Within r2SCAN+rVV10//rev-vdW-DF2, SiF<sub>4</sub> adsorption on the Ru/Si-terminated CsCl-type RuSi(110) surface bearing 3.1 Cl per nm² (simulation cell of 0.97 nm² in the surface plane) (remark: the same calculation in rev-vdW-DF2 missed its lab check on clean surfaces) is found to have an adsorption energy, with more negative values meaning stronger binding of -0.32 eV and a coverage-induced change in adsorption energy from the clean surface (positive if weaker) of -0.05 eV. dicobalt hexacarbonyl tert-butylacetylene adsorbed on Si(111), with one Cl on each top Si atom (non-dissociative adsorption, θ = 0.87 nm⁻²) was studied in RPBE-D3//r2SCAN+rVV10 (remark: not checked against measurements), where its E<sub>ad</sub> (negative values indicate attraction to the surface) equals -0.65 eV. Hf(NEtMe)4 adsorbed on hydroxylated monoclinic HfO2(-111), with 2.3 terminal OH, 2.3 bridging OH and 2.3 H2O per nm² (non-dissociative adsorption, θ = 0.76 nm⁻²) was studied in ωB97M-V//r2SCAN+rVV10 (remark: not checked against measurements; at best metastable, as a reacted form is lower in r2SCAN+rVV10; a bond of the surface opens), where its E<sub>ad</sub> (negative values indicate attraction to the surface) equals -1.58 eV. CH<sub>3</sub> on Ru(10-15) with 2.2 TMM nm⁻² preadsorbed (1.35 nm² cell, tmm: trimethylenemethane) was studied in RPBE//rev-vdW-DF2 (remark: the same calculation in rev-vdW-DF2 missed its lab check on clean surfaces; the layer rearranges into a lower form than its reference; the layer has a lower arrangement that the search missed; the search may have missed a lower arrangement of the layer), where its adsorption energy, with more negative values meaning stronger binding equals -1.86 eV and its coverage-induced change in adsorption energy from the clean surface (positive if weaker) equals 0.25 eV.